Simulation summary

According to RPBE at r²SCAN's lattice, a complex of Li at the Ga position and Si at the Ga position in wurtzite GaN (Cs-symmetric defect, net charge -1) (remark: further local modes may be missing) has a shortest Si–N bond length at the defect of 1.726 Å.

At the transition-state theory on optB88-vdW//r²SCAN+rVV10 level, the reaction [C5H7O2]* + Mo(C6H6)2 → [C5H7O2]Mo(C6H6)* + C6H6 at a full inhibitor layer of acetylacetone (enol) (bound by Hacac + OH* → C5H7O2* + H2O; 3.6 per nm²), less one molecule per cell, on amorphous Al2O3 with 7.2 OH per nm² (1.11 nm² cell, gas at 10 Pa) (remark: not checked against measurements; a lower path may exist; a structure isn't fully relaxed; an unconfirmed saddle; one patch of a glass that a learned potential made; the slab has a lower form; with estimated vibrations) shows a log₁₀ of the net reaction rate per surface site (s⁻¹) at 150 °C, side reactions ignored of -16.7, a log₁₀ of the net reaction rate per surface site (s⁻¹) at 250 °C, side reactions ignored of -13.3 and a log₁₀ of the net reaction rate per surface site (s⁻¹) at 350 °C, side reactions ignored of -11.0.

According to HSE06-D3(BJ)//r²SCAN+rVV10, MoCl5 adsorbed on a full inhibitor layer of (dimethylamino)trimethylsilane (bound by SiMe3(NMe2) + H* → SiC3H9* + C2H7N; 0.7 per nm²) on SiOCH model surface of methylated a-SiO2 (2.8 Si-CH3/nm², 1.4 OH/nm²) (cell footprint 1.45 nm²) (remark: not checked against measurements; one patch of a glass that a learned potential made; the slab may have a lower form) has a molecular adsorption energy (negative if bound) of -0.75 eV.

At the B2GP-PLYP-D3(BJ)//ωB97X-D3(BJ) level, gaseous dmap (name: 1-dimethylamino-2-propoxyl radical) (remark: not checked against measurements) shows an ionization energy without geometry relaxation of 8.08 eV, an adiabatic ionization energy (rearranged cation) of 4.64 eV, a vertical EA of 1.64 eV and a vertical electron detachment energy of the anion of 2.12 eV.